r²SCAN predicts that interstitial F in zinc-blende GaP (F-43m) has a nearest-neighbour distance dNN of F (neighbour: P), charge +1 of 1.74 Å.